MnPd2In [Fm-3m], at 2.5 GPa by LDA (VWN) => total magnetic moment per atom 1.03 μB per atom
orthorhombic Ni₄PtMn [No. 65] by r2SCAN+rVV10 => total magnetic moment per atom 1.17 μB per atom
tetragonal Zn₂NiPd₃ [No. 123] by OFR2 => total magnetic moment per atom 0.14 μB per atom
tetragonal Zn₃Pd₂Ti [No. 99] by r2SCAN => total magnetic moment per atom 0.11 μB per atom
tetragonal CrRbSe₂ [No. 119] by PBEsol+SOC => total magnetic moment per atom 0.75 μB per atom
cubic Al₂MoNaF₆ [No. 225], on the lattice of NaMoTl2F6 by HISS => total magnetic moment per atom 0.30 μB per atom
MgAgAs-type PdErSb by HSE06 => total magnetic moment per atom 1.00 μB per atom
D019 WCo3 [P63/mmc], -3% biaxial strain in the (0001) plane by HSE06 => total magnetic moment per atom 0.64 μB per atom
orthorhombic Hg₂Mn₂MgTe₅ [No. 44] by PBEsol+SOC (remark: not the ground state) => total magnetic moment per atom 1.00 μB per atom
tetragonal Al₃Fe₂ [No. 139] by AM05 => total magnetic moment per atom 0.05 μB per atom
trigonal InNi₂PdCo [No. 156] by mBEEF => total magnetic moment per atom 0.56 μB per atom
NbRu3Co2 [P-6m2] by rMS-RPBEl => total magnetic moment per atom 0.45 μB per atom
tetragonal SnMnN₂ [No. 122], on the lattice of ZnSnN2 by HSE06 => total magnetic moment per atom 1.25 μB per atom
hexagonal ZnPrMg [No. 189] by PBEsol => total magnetic moment per atom 0.84 μB per atom
VPbO2 [R-3m] by optB88-vdW => total magnetic moment per atom 0.45 μB per atom
cubic FePd₇ [No. 225] by optB86b-vdW+SOC => total magnetic moment per atom 0.69 μB per atom
monoclinic Mo₄Se₇S [No. 8], on the lattice of Zr4Se7S by r2SCAN+rVV10 => total magnetic moment per atom 0.06 μB per atom
orthorhombic CuGeO₃ [No. 51] by PBEsol+D3(BJ) (remark: not the ground state) => total magnetic moment per atom 0.12 μB per atom
VCrPt4 [Pmmm] by PBEsol+SOC => total magnetic moment per atom 0.24 μB per atom
tetragonal Ni₂RhTi [No. 139], on the lattice of TiRhCu2 by PBEsol => total magnetic moment per atom 0.23 μB per atom
orthorhombic CrHf₂N₃ [No. 71], +1.5% biaxial strain in the (001) plane by AM05 => total magnetic moment per atom 0.39 μB per atom
rhombohedral Fe₂NaIO₆ [No. 146] by MVS => total magnetic moment per atom 0.00 μB per atom
tetragonal ZnPt₂Fe [No. 123] by SOGGA => total magnetic moment per atom 0.85 μB per atom
hexagonal CrHf₂N [No. 194] by r2SCAN+SOC (remark: not the ground state) => total magnetic moment per atom 0.62 μB per atom
tetragonal InTiY₂N [No. 123], on the lattice of Y2HfInN by r2SCAN+SOC => total magnetic moment per atom 0.34 μB per atom
orthorhombic Ir₅Fe [No. 65], +2.4% uniaxial strain along [100] by optB88-vdW => total magnetic moment per atom 0.00 μB per atom
Mn2OSe [I-42d] by HSE06 (remark: not the ground state) => total magnetic moment per atom 2.50 μB per atom
cubic AlIr₂Mn [No. 225], on the lattice of MnCo2Al by r2SCAN => total magnetic moment per atom 1.00 μB per atom
cubic AgNi₂Sb [No. 225], on the lattice of Ni2CuSb by PBEsol => total magnetic moment per atom 0.00 μB per atom
rhombohedral DyNaS₂ [No. 166], -2% biaxial strain in the (11-20) plane by r2SCAN+SOC => total magnetic moment per atom 1.24 μB per atom
tetragonal AuNi [No. 129], at 2 GPa by PBEsol => total magnetic moment per atom 0.25 μB per atom
cubic CoTi₂Si [No. 216], on the lattice of Ti2CoGa by HSE06 (remark: doubtful) => total magnetic moment per atom 0.75 μB per atom